IrLa (P63/mmc) by r2SCAN meta-GGA => permittivity at 633 nm (ε1) 13, permittivity at 633 nm (ε2) 10